Simulation summary

Within r2SCAN+U shifted to the HSE06 gap, TlMnMoF₆ (No. 163) is found to have a threshold energy for direct absorption of 1 per micrometer of 4.37 eV, a calculated absorption threshold measured from the band-gap energy of 0.34 eV, a threshold energy for direct absorption of 10 per micrometer of 6.15 eV, a coefficient of direct absorption for 589 nm light of 0.00 per μm and a theoretical maximum power conversion efficiency of a 0.5 μm thick solar cell from direct absorption of 0.0 %. Sr₃Al₂O₆ (tristrontium aluminate) (No. 139) was studied in r2SCAN shifted to the HSE06 gap, where its threshold energy for direct absorption of 1 per micrometer equals 4.62 eV, its calculated absorption threshold measured from the band-gap energy equals 0.98 eV, its threshold energy for direct absorption of 10 per micrometer equals 5.71 eV, its coefficient of direct absorption for 589 nm light equals 0.00 per μm and its theoretical maximum power conversion efficiency of a 0.5 μm thick solar cell from direct absorption equals 0.0 %. Within r2SCAN+rVV10 shifted to the HSE06 gap, C28H36S2 (P-1) is found to have a threshold energy for direct absorption of 1 per micrometer of 3.58 eV, a calculated absorption threshold measured from the band-gap energy of 0.12 eV, a threshold energy for direct absorption of 10 per micrometer of 3.67 eV, a coefficient of direct absorption for 589 nm light of 0.00 per μm and a theoretical maximum power conversion efficiency of a 0.5 μm thick solar cell from direct absorption of 0.9 %. Within r2SCAN+U shifted to the HSE06 gap, K₃UGe₂O₈ (No. 164) is found to have a threshold energy for direct absorption of 1 per micrometer of 3.88 eV, a calculated absorption threshold measured from the band-gap energy of 0.04 eV, a threshold energy for direct absorption of 10 per micrometer of 4.19 eV, a coefficient of direct absorption for 589 nm light of 0.00 per μm and a theoretical maximum power conversion efficiency of a 0.5 μm thick solar cell from direct absorption of 0.1 %. Within r2SCAN+rVV10 shifted to the HSE06 gap, Rb4Ac3BiS8 (R-3m) is found to have a threshold energy for direct absorption of 1 per micrometer of 3.60 eV, a calculated absorption threshold measured from the band-gap energy of 0.13 eV, a threshold energy for direct absorption of 10 per micrometer of 3.81 eV, a coefficient of direct absorption for 589 nm light of 0.00 per μm and a theoretical maximum power conversion efficiency of a 0.5 μm thick solar cell from direct absorption of 0.8 %. TlLaCu2F8 (I422) was studied in r2SCAN shifted to the HSE06 gap, where its threshold energy for direct absorption of 1 per micrometer equals 4.02 eV, its calculated absorption threshold measured from the band-gap energy equals 0.03 eV, its threshold energy for direct absorption of 10 per micrometer equals 4.11 eV, its coefficient of direct absorption for 589 nm light equals 0.00 per μm and its theoretical maximum power conversion efficiency of a 0.5 μm thick solar cell from direct absorption equals 0.0 %. Within r2SCAN+rVV10 shifted to the HSE06 gap, C₁₃H₁₆BF₂NO₃ (No. 1) is found to have a threshold energy for direct absorption of 1 per micrometer of 3.18 eV, a calculated absorption threshold measured from the band-gap energy of 0.00 eV, a threshold energy for direct absorption of 10 per micrometer of 3.38 eV, a coefficient of direct absorption for 589 nm light of 0.00 per μm and a theoretical maximum power conversion efficiency of a 0.5 μm thick solar cell from direct absorption of 2.9 %. Within r2SCAN+rVV10 shifted to the HSE06 gap, Pb₂TmPaS₆ (No. 146) (remark: 4f levels left out) is found to have a threshold energy for direct absorption of 1 per micrometer of 2.91 eV, a calculated absorption threshold measured from the band-gap energy of 0.30 eV, a threshold energy for direct absorption of 10 per micrometer of 3.13 eV, a coefficient of direct absorption for 589 nm light of 0.00 per μm and a theoretical maximum power conversion efficiency of a 0.5 μm thick solar cell from direct absorption of 5.1 %.